DFT results

Q: What does HSE06 on r2SCAN geometries give for GaAs (F-43m) with Zn on 3.12% of the Ga sites (6.9×10²⁰ cm⁻³) (periodic array of neutral dopants, at the undoped r2SCAN lattice, no spin-orbit coupling) (remark: this method missed its lab check)?
A: The Burstein–Moss shift of the undoped host at the same hole concentration in the rigid-band approximation is 0.437 eV, the m_opt (pristine host, rigid-band model, equal hole density) is 0.403 m₀ and the unscreened plasmon energy of the undoped host at matched hole density in the rigid-band approximation (RBA) is 1.53 eV.